When Si2H6* dissociation into SiH3SiH2* and H* on Si-terminated TaSi2(10-12) with 7.9 preadsorbed Br atoms per nm² (cell cross-section 1.53 nm^2) is calculated with harmonic transition-state theory on rev-vdW-DF2 (remark: this method missed its lab check on clean surfaces' barriers; the surface itself rearranges; it may split as it lands; the layer has a lower arrangement that the search missed; the saddle has no imaginary mode on a rigid slab; the layer rearranges into a higher form than its reference, and a lower one may exist; may include a further rebuilding of the surface; DFT didn't follow the whole path), the log10 of the forward rate constant in s⁻¹ at 200 °C is -0.5, the log10 of the forward rate constant in s⁻¹ at 300 °C is 1.4 and the log10 of the forward rate constant in s⁻¹ at 400 °C is 2.7.

When an O atom (bonded to 1 In and 2 Ga; 2.78 Å from the defect) at an O vacancy holding one H (charge -1; as H on metal; the missing O was bonded to 1 In and 2 Ga; nearest metals Ga at 1.7 Å, In at 1.8 Å, Ga at 2.2 Å, Ga at 3.2 Å and Ga at 3.3 Å) in In-Ga-O in the amorphous phase (In:Ga at. ratio 1:5) is calculated with HSE06 on r²SCAN geometries (remark: such values missed their lab check; a learned potential made the glass; metals trap two of the electrons, and in HSE06 such forms are almost never as stable as charge +1), the ¹⁷O quadrupolar coupling constant C_Q is 6.30 MHz.

When an extra F atom in amorphous Ru70Ta30 (mean over cells) is calculated with r²SCAN (remark: not checked against measurements; the glass itself settled at a site, which makes this unsure; a most stable site has a host atom moved to another place, and a lower one may have been missed; a learned potential made the glass), the zero-point energy correction to E_sol at the most stable site, F2(g) reference is 0.02 eV.

We ran r²SCAN+rVV10 on the band of the bend of SiH bonded to three Si (the higher in wavenumber of 2 such; one mode per cell) at the reacting site after the step BH3(g) → BH2* + H* (at neighbouring atoms of two dimers in one row (bare Si and bare Si)) on otherwise H-covered Si(001)-2×1 (2.4 nm² cell) (remark: the product may have lower forms) and found that its harm. freq. is 676 cm⁻¹ and its harmonic frequency of the deuterated isotopologue (D replacing H) is 497 cm⁻¹.

When an O atom (bonded to 1 Ga and 2 Zn; 3.23 Å from the defect) at interstitial H (charge -1; as H on metal; nearest metals Zn at 1.7 Å, Ga at 1.8 Å, Zn at 3.1 Å, Zn at 3.2 Å and Ga at 3.2 Å) in amorphous Ga-Zn oxide (Ga:Zn = 1:1) is calculated with LAK on r²SCAN geometries (remark: such values missed their lab check; a learned potential made the glass; usually not the lowest form at this charge), the ¹⁷O quadrupolar coupling constant C_Q is 4.95 MHz.

We ran r²SCAN+rVV10 on the band of the antisymmetric deformation of CH3 bonded to Si (6 modes per cell) at the reacting site after the step N-H* + SiMe3(NMe2) → N-SiMe3* + HNMe2 on β-Si3N4(10-10) with 4.5 NH2 and 4.5 NH per nm² (1.3 nm² cell) (remark: such values missed their lab check in r2SCAN+rVV10; the product may have lower forms) and found that its intensity-weighted band center in the harmonic approximation is 1456 cm⁻¹ and its harmonic frequency of the deuterated isotopologue (D replacing H) is 1050 cm⁻¹.

When HCOOH adsorbed on Ru(0001) precovered with 1.3 hfac per nm² (1.59 nm² cell, hfac: hexafluoroacetylacetonate) is calculated with rev-vdW-DF2 (remark: an adsorbed state may be short-lived), the d(O_ads–Ru_surf), shortest is 2.17 Å, the longest intra-adsorbate O-C bond length is 1.29 Å, the internal C-H bond length of the adsorbate is 1.10 Å and the internal O-H bond length of the adsorbate is 1.03 Å.

When a surface Hf atom (bonded to 6 O, and to N of the adsorbate; 1.9 Å below the adsorbate-free surface's top heavy atom) beside the adsorbed product of the step O-H* + Zr(NMe2)4 → O-Zr(NMe2)3* + HNMe2 on hydroxylated monoclinic HfO2(-111), with 2.3 terminal OH, 2.3 bridging OH and 2.3 H2O per nm² (coverage 0.76 per nm²) is calculated with r²SCAN ΔSCF on r²SCAN+rVV10 geometries (remark: its lab check passed, but had no case like this; its calibration, in a metal, may not carry over; the product may have lower forms; less sure for a transition metal in a compound), the binding energy Eb of the hafnium 4f7/2 level with respect to the vacuum level of the surface without adsorbates (calibrated to one measured line) is 21.12 eV.

We ran r²SCAN on a Ga atom (bonded to 4 O; 3.46 Å from the defect) at an O vacancy holding two H (charge +2; as one H on metal and a hydroxyl; the missing O was bonded to 1 In and 2 Ga; nearest metals Ga at 2.0 Å, Ga at 2.1 Å, In at 2.4 Å, In at 3.0 Å and Ga at 3.7 Å) in amorphous In-Ga oxide (In:Ga = 2:1) (remark: not checked against measurements; a learned potential made the glass; without the cell's charged background, about 0.2 eV higher per unit of positive charge; with the core hole its sign may differ) and found that its ΔEB(Ga 1s, initial state) with respect to the pristine-film Ga average is 0.49 eV and its defect-induced initial-state shift in the Ga 1s binding energy of the same atom is 0.12 eV.

When the conversion of adsorbed CH3CH2OH to adsorbed CH3CHOH plus adsorbed hydrogen on Rh(111) covered beforehand by 1.3 hfac per nm² (1.57 nm² cell, hfac: hexafluoroacetylacetonate) is calculated with optB88-vdW//rev-vdW-DF2 (remark: not checked against measurements), the surface reaction energy ΔE, each adsorbate in its own cell is 0.13 eV.

We ran HSE06 on nitrogen substituting for oxygen in hexagonal lanthanum oxide (No. 164) (net spin moment: 0 μB for charge +1, 1 μB for charge 0, metastable defect configuration for charge +1) (remark: one charge is never the lowest (negative U); a lower electronic state was found; the host itself traps this carrier about as well) and found that its (+1/0) charge transition level above the VBM is 0.10 eV and its (+1/0) charge transition level below the CBM is 5.14 eV.

When a tin–zinc defect pair (Sn_Ga–Zn_Ga) in wurtzite gallium nitride (charge 0, atom: N with 2 Ga at 1.93 Å, 1 Sn at 2.02 Å and 1 Zn at 2.04 Å, 2.0 Å from the defect) is calculated with PBEsol ΔSCF on r²SCAN geometries (remark: such values missed their lab check), the N 1s core-level binding energy shift from the defect-free crystal is -0.07 eV.

When the reaction Hf* + DME(g) → Hf(DME)* (DME = 1,2-dimethoxyethane) at a top Hf atom (originally bonded to 6 F) on HfF4 surface with (100) orientation (1.52 nm^2 surface supercell) is calculated with ωB97M-V//r²SCAN+rVV10 (remark: not checked against measurements), the reaction energy of the ligand uptake step is -2.21 eV.

When F adsorbed on clean Ag(111), coverage 3.5 nm⁻² (0.86 nm^2 surface supercell) is calculated with r²SCAN+rVV10, the initial-state mean Bader charge of the surface silver atoms that go on to bond 1 added F is -0.02 e, the mean atoms-in-molecules (AIM) Bader charge after the modification for surface Ag having 1 added F in its coordination shell is 0.19 e, the ⟨d(Ag–Ag)⟩ of the intact back bonds before modification for surface Ag bonded to 1 of the added F atoms is 2.881 Å and the mean Ag–Ag back-bond length after modification, intact back bonds of surface Ag bonded to 1 added F is 2.885 Å.

We ran r²SCAN on near-interface oxygen vacancy in a-La2O3/a-SiO2 (1.6 Å into the a-SiO2 from interface 1) (remark: one site in one model; a metastable level in HSE06; a nearby site is lower; a lower state of another sort isn't counted; the same calculation in HSE06 missed its lab check) and found that its Et − Ev (+1/0), a-La2O3 is 0.05 eV.

We ran r²SCAN on HSE06 geometries on N on O's site next to Zn on Al's site in alpha-Al2O3 (R-3c) (charge 0, spin 1, about C1 symmetry, nucleus: O with 4 Al at 1.86 to 1.99 Å, 2.61 Å from the atom with the most spin) and found that its e²qQ/h for ¹⁷O is 1.88 MHz and its spin density integrated over the atom's Voronoi cell is 0.051 electrons.

We ran r²SCAN on Ga on Ti's site in amorphous Ti42Si8N50 (mean over sites) (remark: a learned potential made the glass) and found that its Bader charge of Ga is 1.41 e, its QTAIM atomic volume of Ga is 10.2 Å^3, its atomic magnetic moment of Ga is 0 μ_B and its minimum interatomic distance to Ga is 1.91 Å.

We ran r²SCAN on a Hf atom (bonded to 6 O at 1.99 to 2.63 Å; bonded to the added O; 2.5 Å into the monoclinic HfO2(010) from the electrode's outer plane) at interstitial O (1.5 Å outside the electrode's outer plane) in a stack of Mo(110)/monoclinic HfO2(010)/Mo(110) stack (remark: one small model of the interface) and found that its Bader atomic charge QB(Hf) in the electronic ground state is 2.48 e and its electron accumulation on the atom upon its core ionization, counted over bands within approx. 1 eV of the Fermi level is 0.43.

When the MoBr4/SiH3N(CH3)2 thermal ALD process for MoSi2 on Si-terminated hexagonal MoSi2(10-11) (doses: 10 Pa for 2 s then 100 Pa for 10 s, with 5 s purges) is calculated with a mean-field microkinetic model on RPBE//rev-vdW-DF2 (worse than guessing on published processes) (remark: this model missed its lab check; growth from the precursor alone may be false; some by-products' volatility is assumed; saturation is unsure, as dense layers rebuild the surface; etching; that may be false, as this functional puts deposition too far uphill; etching may be this functional's error), the net Mo GPC at 400 °C is -0.56 atoms/nm² and the net Si GPC at 400 °C is -1.1 atoms/nm².

We ran harmonic transition-state theory on optB88-vdW//rev-vdW-DF2 on the reaction Ir(cod)(Cp)* → Ir(cod)* + (Cp)* on Ir(111) precovered with 5.6 CO per nm² (1.61 nm² cell, cod: 1,5-cyclooctadiene) (remark: the same calculation in rev-vdW-DF2 missed its lab check on clean surfaces' barriers; the path may rise further; only an estimate, as no saddle converged; may be too fast, as any rise to the separated fragments isn't counted) and found that its log10 of the forward rate constant in s⁻¹ at 200 °C is 5.7, its log10 of the forward rate constant in s⁻¹ at 300 °C is 6.8 and its log10 of the forward rate constant in s⁻¹ at 400 °C is 7.5.

When P63mc ZnO containing 1.2×10²¹ cm⁻³ of Tl_Zn substitutional defects (2.78% of Zn sites) (neutral dopants in a periodic supercell, undoped r2SCAN lattice parameters, without SOC) is calculated with TASK on r²SCAN geometries (remark: not checked against measurements; its carriers are neither clearly free nor bound), the ΔE_VBM (doped minus undoped, host cores aligned) is 0.011 eV, the unfolded spectral weight of the valence band maximum is 96 %, the Tl character at the top of the valence band is 0.2 % and the VB edge exchange splitting (minority spin minus majority spin) is 0.024 eV.

When an O atom (bonded to 3 Ga; 3.81 Å from the defect) at an O vacancy holding two H (charge +2; as one H on metal and a hydroxyl; the missing O was bonded to 3 Ga; nearest metals Ga at 1.8 Å, Ga at 1.9 Å, Ga at 2.3 Å, Ga at 3.0 Å and Ga at 3.7 Å) in am-Ga2O3 is calculated with HSE06 on r²SCAN geometries (remark: such values missed their lab check; a learned potential made the glass), the ¹⁷O quadrupolar coupling constant C_Q is 6.61 MHz.

We ran r²SCAN-D4//ωB97X-D3(BJ) on the post-reactive complex for NbI5 + Al(C2H5)3 → Nb(C2H5)I4 + Al(C2H5)2I (ligand exchange, gas phase) (singlet spin state) (remark: not checked against measurements) and found that its ΔH(298 K) relative to separated reactants is -94.5 kJ mol⁻¹.

We ran r²SCAN on a tellurium–vacancy defect pair (Te_P–V_P) in zinc-blende gallium phosphide (No. 216) (most stable geometry for each charge state) (remark: not checked against measurements) and found that its P_min (q = +2, EF at VBM), lowest principal value of the elastic dipole tensor Pij (P > 0 for expansion) is 0.2 eV, its middle principal elastic dipole moment at charge +2, Fermi level at VBM (sign convention: positive expands the crystal) is 9.4 eV and its P_max(q = +2, EF = E_VBM), largest eigenvalue of the elastic dipole tensor (positive = expansion) is 10.2 eV.